First-principles data

When a (10-12)-oriented trigonal TiIr3Al2 surface (P-3m1) is calculated with r²SCAN, the surface energy is 1.8 J/m2.
We ran r²SCAN on a (21-30)-oriented hexagonal LuAuO2 surface (P63/mmc) and found that its surface energy is 1.0 J/m2.